At the HSE06-D3//r2SCAN+rVV10 level, SiMe3(NMe2) adsorbed on bare monoclinic HfO2(-111) (molecularly adsorbed at 0.76 per nm²) (remark: not checked against measurements) shows an adsorption energy (negative if bound) of -1.51 eV.
At the ωB97M-V//r2SCAN+rVV10 level, SiMe3(NHSiMe3) adsorbed on bare α-quartz SiO2(0001), closed by siloxane bridges (coverage 0.70 per nm², intact) (remark: not checked against measurements) shows an adsorption energy (negative if bound) of -0.57 eV.
At the optB88-vdW//rev-vdW-DF2 level, HI adsorbed on Mo(110) precovered with 6.2 I per nm² (1.12 nm² cell) (remark: the same calculation in rev-vdW-DF2 missed its lab check on clean surfaces) shows an adsorption energy (negative if bound) of -0.28 eV.
At the rev-vdW-DF2 level, SiH3(NMe2) adsorbed on TiN(111), with a full layer of O in the places of the next N, and H on one O in three (coverage 1.08 per nm², intact) (remark: not checked against measurements; an idealized termination) shows an adsorption energy (negative if bound) of -0.90 eV.
According to optB88-vdW//rev-vdW-DF2, C₂H₄ on Si-terminated NiSi₂(111) (remark: the same calculation in rev-vdW-DF2 missed its lab check) has an adsorption energy (negative if bound) of -1.15 eV and a formation energy (against CH4(g) and H2(g)) of 1.17 eV.
At the optB88-vdW//rev-vdW-DF2 level, NH3 adsorbed on Ru(0001) precovered with 1.3 dmpd per nm² (1.59 nm² cell, dmpd: 2,4-dimethylpentadienyl) (remark: the same calculation in rev-vdW-DF2 missed its lab check on clean surfaces) shows an adsorption energy (negative if bound) of -0.87 eV.
At the HSE06-D3//r2SCAN+rVV10 level, trisilylamine adsorbed on Si0.5Ge0.5(100), with OH on each dimer's Si and H on its Ge, on alternate sides of the row (molecularly adsorbed at 0.82 per nm²) (remark: not checked against measurements; one random arrangement of the alloy) shows an adsorption energy (negative if bound) of -0.79 eV.
At the RPBE-D3//r2SCAN+rVV10 level, MoO₂Cl₂ on C-type (bixbyite) Y₂O₃(111) after fluorination to 3.1 bridging F per square nanometre (molecularly adsorbed at 0.52 per nm²) (remark: not checked against measurements; at best metastable, as a reacted form is lower in r2SCAN+rVV10) shows an adsorption energy (negative if bound) of -1.82 eV.